First-principles data

| Crystal | Space group | System | Method | Bader charge of the Ce atom in charge state +1 [e] |
|---|---|---|---|---|
| alpha-SnO | P4/nmm | Ce on Sn's site | r²SCAN+rVV10 | 1.99 |